Calculated properties

Within r2SCAN+rVV10, polar orthorhombic (Pca21) HfO2 with Sc on 6.25% of the cation sites and compensating vacancies on 1.56% of the O sites ((111) film at -3% biaxial strain, one quasi-random Hf30Sc2O63 cell, lowest unconstrained path found for polarization reversal in 32 formula units) is found to have a V/N_cation at the transition state of 32.42 Å3 and a computed band gap (at the transition state) of 4.35 eV. Within HSE06 at r2SCAN's lattice, substitutional N on the O site adjacent to substitutional N on the O site in MgO (charge +2, D2h symmetry, local vibrational mode: the highest of 2, mainly a stretch of N-N) (remark: its lab check passed, but had no case like this) is found to have a harmonic wavenumber of 1412 cm-1. Ag in place of one Mo atom in the top plane of the Mo(100) surface was studied in RPBE on rescaled rev-vdW-DF2 geometries (remark: the same calculation in rev-vdW-DF2 missed its lab check on pure metals), where its ΔE_sub (Ag from Ag(s), Mo to Mo(s)) equals -0.63 eV and its energy change on moving the impurity to this site from an equivalent site 4.6 Å below the surface equals -2.75 eV. C migration by the interstitial mechanism in ZrSi2 in Cmcm was studied in DFT-r2SCAN (remark: not checked against measurements; the barrier within one plane is at rougher settings; one hop wasn't confirmed by a DFT saddle, so a barrier may be higher), where its diffusion barrier in the (010) plane without zero-point correction equals 1.21 eV and its zero-point-corrected activation energy for migration in the (010) plane equals 1.17 eV. H* on Si-terminated tetragonal WSi2(112) pre-covered with 7.2 H nm⁻² (surface cell area 1.24 nm²) was studied in rev-vdW-DF2 (remark: the layer rearranges into a higher form than its reference, and a lower one may exist), where its net Bader charge of the adsorbate equals -0.63 e, its work function change upon adsorption, ΔΦ equals -0.04 eV and its top harmonic vibrational frequency of the adsorbed species equals 2061 cm-1. Si substituting for Mo at the coincidence interface of tetragonal MoSi2(110) with bcc Ta(110) (1.06 nm² per antisite atom, 3:7 coincidence of surface unit cells, 24.7° in-plane rotation, strain in Ta of 1.4% and -3.1%) was studied in DFT-r2SCAN (remark: not checked against measurements; an idealized interface, with no sites tried inside the Ta; the conductor would break within itself first), where its free-surface segregation energy from a substitutional site in bulk MoSi2 (negative if bound) (antisite atom on the Ta fracture surface) equals -4.89 eV. Within PBEsol with spin–orbit coupling + Landauer transport, Al solute at the Σ5 (210)[001] STGB in bcc W (dopant on W site, 1.11 dopant atoms/nm²) (remark: the same calculation in r2SCAN missed its lab check on pure metals' clean boundaries; may not be converged) is found to have an increase in resistance-area product over the clean boundary of 0.080 fΩ m², a specific resistance (resistance × area) of 1.67 fΩ m², a mean probability of electron backscattering at the interface of 56.9 % and a Landauer conductance per unit area of 0.3412 ×10¹⁵ S/m². the cyclo[CH(SiCl2)CHCHCHCH](a) → Cp(a) + SiCl2(a) step on a Ti5Si3(0001) slab with mixed Si–Ti termination was studied in optB88-vdW//rev-vdW-DF2 (remark: the same calculation in rev-vdW-DF2 missed its lab check; the program warned about an electronic state; the saddle has no imaginary mode on a rigid slab; the barrier may be too low, as DFT didn't follow the whole path), where its forward barrier E_a,fwd, referenced to the adsorbed reactant equals 0.11 eV. Within DFT-r2SCAN, antipolar orthorhombic (Pbca) ZrO2 with Ce on 6.25% of the cation sites (clamped to the polar phase's (001) plane at +2% biaxial strain, in its own lowest orientation, one quasi-random Zr30Ce2O64 cell) (remark: not checked against measurements) is found to have a pseudocubic short-axis length of 4.991 Å, an intermediate pseudo-cubic cell parameter of 5.200 Å and a longest pseudocubic axis of 5.411 Å. A Si atom (bonded to 3 Si at 2.36 to 2.37 Å; 0.0 Å from the defect's centre; 0.6 Å into the Si from the interface) at a Si dangling bond (backed by three Si, a centre of the Pb family) (charge -1; 0.6 Å into the Si from the interface) in a stack of Si(111) with an overlayer of SiO2 (model 2) was studied in DFT-HSE06 (remark: one small model of the interface), where its IAO partial charge on Si in the ground state equals -0.29 e. Within DFT-HSE06, substitutional Mn on the Hf site in zircon-type HfSiO4 (charge -1, spin 2, about C2v symmetry, nucleus: Hf with 8 O at 2.01 to 2.28 Å, 3.64 Å from the atom with the most spin, mean of 2 alike) (remark: hardly checked against measurements for such a metal; the isotropic part lacks core polarization) is found to have a ¹⁷⁷Hf HFC principal value A_ii (lowest in magnitude) of 0.45 MHz, a ¹⁷⁷Hf A-tensor eigenvalue of intermediate magnitude of 0.54 MHz and a principal component of A(¹⁷⁷Hf) with the largest absolute value of 0.86 MHz. A C atom (in C6H4N3; bonded to H and 2 C; one of 4 alike) of reacted benzotriazole (split into C6H4N3 (on Hf) and H (on O)) on clean m-HfO2(-111) (surface concentration Γ = 0.76 nm⁻²) was studied in r2SCAN on r2SCAN+rVV10 geometries (remark: other products may be lower), where its Q_Bader of C (ground state) equals -0.03 e, its atoms-in-molecules (AIM) charge on C with the core vacancy present and its charge counted equals -1.21 e, its core-hole-induced increase in the adsorbate's Bader electron count (overestimates CT) equals 0.14 and its range of initial-state C 1s core-level shifts among like atoms (max − min) equals 0.23 eV. Within ωB97M-V/SMD//B3LYP-D4, the first transition state in the aqueous oxidation of the Si-Si bond of SiH(OH)-Si on an edge of a ten-atom cage cut from silicon and capped with H, as on a (100) face (a cluster model of silicon) by H2O2 with NH3 (3 further explicit waters, etchant at 1 mol/L, its parts already together, multistep oxidation; at this point: Si-O forms) is found to have a Wiberg bond index (WBI) for the Si-Si bond to the departing group of 0.87, an intrinsic atomic orbital partial charge on the central silicon atom of 0.78 e, an IAO charge on the leaving Si of -0.04 e and a Wiberg bond index of the forming Si–O bond of 0.17. Within r2SCAN ΔSCF on r2SCAN+rVV10 geometries, a C atom (in a molecule with no bond to the surface; bonded to H, 2 C and Ru; one of 8 alike) of intact adsorbed Ru(EtCp)2 on bare NiAl(110) (coverage 1.08 per nm²) (remark: not checked against measurements; the hole is probably overscreened in this small cell) is found to have a core-level C 1s binding-energy shift (relative to C bonded to H, 2 C and Ru in gaseous Ru(EtCp)2, a mean over 8 such atoms, after adding the adsorbate-free surface's work function) of -0.79 eV and a final-state (screening) part of the C 1s shift (relative to C bonded to H, 2 C and Ru in gaseous Ru(EtCp)2, a mean over 8 such atoms, after adding the adsorbate-free surface's work function) of -1.35 eV. Within DFT-PBEsol, IrSi in No. 62 (MnP-type, b < a < c, (101)[010] shear, all other stress components relaxed) is found to have a true shear stress at a shear strain of 1.4% of 1.63 GPa, a true shear stress at a shear strain of 3.5% of 4.03 GPa, a true shear stress at a shear strain of 7% of 7.70 GPa, a true shear stress at a shear strain of 10.5% of 10.4 GPa, a true shear stress at a shear strain of 14% of 11.6 GPa and a true shear stress at a shear strain of 15.8% of 11.9 GPa. Within HSE06 on r2SCAN geometries, an O atom (bonded to 3 In; 2.78 Å from the defect) at interstitial H (charge -1; as a hydroxyl; nearest metals Ga at 2.5 Å, In at 2.6 Å, In at 2.6 Å, Ga at 2.6 Å and In at 3.1 Å) in a-InGaZnO (In:Ga:Zn = 3:1:1) (remark: such values missed their lab check; a learned potential made the glass; metals trap two of the electrons, and in HSE06 such forms are almost never as stable as charge +1) is found to have a C_Q (e²qQ/h) of ¹⁷O of 3.99 MHz.